DFT results

1. AgZnGaSe3 (Cm), (010) surface, 10.0 Å film: PBEsol+D3(BJ) calculated electronic band gap 1.27 eV